Computed values

TPSS gives PtCs2Cl2Br2 (Pmm2) (remark: doubtful: it includes the strain energy of another functional's geometry) a formation energy from the elements of -1.31 eV per atom.

PET-MAD-S 1.6+D3(BJ) (machine-learned potential) gives ZnCd4Mg2S7 (R3m) a formation energy from the elements of -1.12 eV per atom.

OFR2 gives CoInCu2Se4 (I-42m) (remark: doubtful: it includes the strain energy of another functional's geometry) a formation energy from the elements of -0.33 eV per atom.

PET-MAD-S 1.6+D3(BJ) (machine-learned potential) gives Ba2ZnAsP (Ima2) a formation energy from the elements of -1.17 eV per atom.

MACE-MPA-0 (machine-learned potential) gives InSc2YN4 (P4/mmm) a formation energy from the elements of -1.28 eV per atom.

vdW-DF-cx gives Sn3Si5 (P-43m) a formation energy from the elements of 0.15 eV per atom.

HSE predicts that Pd2P4SO11 (P2) has a formation energy from the elements of -1.67 eV per atom.

r²SCAN gives AgMo3 (Pm-3n) a formation energy from the elements of 0.42 eV per atom.